Simulation summary

CaScHf$_{2}$N$_{4}$ [Imma] by PBEsol (remark: without LO-TO splitting) → highest phonon wavenumber at q = 0 (without LO–TO splitting) 649 cm^-1
KHBr$_{2}$ [I4/mcm] by PBEsol (remark: without LO-TO splitting) → highest phonon wavenumber at q = 0 (without LO–TO splitting) 997 cm^-1
SrLaAgIn [F-43m] by SevenNet-l3i5 (machine-learned potential) (remark: without LO-TO splitting) → highest phonon wavenumber at q = 0 (without LO–TO splitting) 103 cm^-1
Co$_{3}$Pt$_{2}$NiSi$_{3}$ [P3m1] by PBEsol (remark: without LO-TO splitting) → highest phonon wavenumber at q = 0 (without LO–TO splitting) 446 cm^-1